First-principles data

Task: estimate the WC result for a TiCu₂(100) slab (Cmcm) (11.8 Å film) (remark: doubtful: it includes the strain energy of another functional's geometry).
Answer: surface energy σ 2.63 J m-2

Task: estimate the HISS result for a PdAuIn₄(101) slab (P4/mmm) (14.9 Å film) (remark: doubtful: it includes the strain energy of another functional's geometry).
Answer: surface energy σ 0.83 J m-2

Q: What does r²SCAN+D3(BJ)+SOC give for a TiTa₂WN₄(112̄0) slab (P3m1) (4.3 Å film) (remark: doubtful: it includes the strain energy of another functional's geometry)?
A: The surface energy σ is 3.57 J m-2.

Q: What does r2SCAN meta-GGA give for an IrCo₂(112̄0) slab (P6̄m2) (3.9 Å film) (remark: not the ground state; doubtful)?
A: The surface energy σ is 2.60 J m-2.

Task: estimate the EAM (force field) result for a Ti₂Au(001) slab (I4/mmm) (5.6 Å film).
Answer: surface energy σ 1.40 J m-2

Task: estimate the MACE-MPA-0 (machine-learned potential) result for a TiPdCuIn(110) slab (F4̄3m) (4.4 Å film).
Answer: surface energy σ 1.10 J m-2

Q: What does MS0 give for a LaIrGe₂Si(100) slab (I4mm) (8.8 Å film) (remark: doubtful: it includes the strain energy of another functional's geometry)?
A: The surface energy σ is 1.22 J m-2.

Task: estimate the DFT-LDA result for a LuAu₄(101) slab (I4/m) (10.5 Å film) (remark: doubtful: it includes the strain energy of another functional's geometry).
Answer: surface energy σ 1.68 J m-2

Task: estimate the HSEsol result for a Mg₂ZnO₃(100) slab (Cmc2₁) (4.9 Å film) (remark: doubtful: it includes the strain energy of another functional's geometry).
Answer: surface energy σ 1.53 J m-2

Q: What does HSE06 hybrid DFT give for the (11-20) surface of NaBC (P63/mmc) (8.4 Å film)?
A: The surface energy σ is 1.45 J m-2.

Task: estimate the PET-OMat-S (machine-learned potential) result for a ZrTiSb₂(100) slab (P2₁) (11.0 Å film).
Answer: surface energy σ 1.07 J m-2

Task: estimate the GGA-PBEsol result for a (110)-oriented surface of yttrium hexaboride (YB₆) (Pm3̄m) (5.8 Å film).
Answer: surface energy σ 2.94 J m-2

Q: What does r²SCAN+SOC give for a Ti₅In₄Al(101) slab (P4/mmm) (5.8 Å film) (remark: doubtful: it includes the strain energy of another functional's geometry)?
A: The surface energy σ is 1.77 J m-2.

Q: What does PET-OMat-S (machine-learned potential) give for a (010)-oriented surface of yttrium disulfide (YS₂) (C2/m) (4.3 Å film)?
A: The surface energy σ is 0.55 J m-2.

Q: What does GGA-PBEsol give for a B₄P₂AsSb(112̄0) slab (R3m) (5.1 Å film)?
A: The surface energy σ is 1.54 J m-2.

Task: estimate the vdW-DF-C09 result for a LaIrSbO(100) slab (P4/nmm) (10.5 Å film) (remark: doubtful: it includes the strain energy of another functional's geometry).
Answer: surface energy σ 1.40 J m-2

Task: estimate the r2SCAN meta-GGA result for the (001) surface of CoPS (P21/c) (13.3 Å film).
Answer: surface energy σ 1.11 J m-2

Q: What does GGA-PBEsol give for the (010) surface of Au5Zn2Al2 (C2/m) (4.4 Å film)?
A: The surface energy σ is 0.93 J m-2.

Q: What does PET-MAD-S 1.6 (machine-learned potential) give for a Zr₃RhPd₂Al₃(101̄0) slab (P6̄2m) (18.5 Å film)?
A: The surface energy σ is 2.03 J m-2.

Task: estimate the r2SCAN meta-GGA result for the (101) surface of Nb2Co (I4/mcm) (5.7 Å film).
Answer: surface energy σ 2.72 J m-2

Q: What does r2SCAN meta-GGA give for a Pt₂NiSi₄(112̄0) slab (R3̄m) (9.4 Å film)?
A: The surface energy σ is 1.38 J m-2.

Task: estimate the GGA-PBEsol result for a MnIr₃(112̄0) slab (P6̄m2) (4.0 Å film).
Answer: surface energy σ 3.41 J m-2

Q: What does DFT-LDA give for a hexagonal zirconium monoxide(101̄1) slab (7.8 Å film) (remark: doubtful: it includes the strain energy of another functional's geometry)?
A: The surface energy σ is 1.95 J m-2.

Task: estimate the optB88-vdW result for an InAlS₂(100) slab (C2) (10.0 Å film) (remark: doubtful: it includes the strain energy of another functional's geometry).
Answer: surface energy σ 0.27 J m-2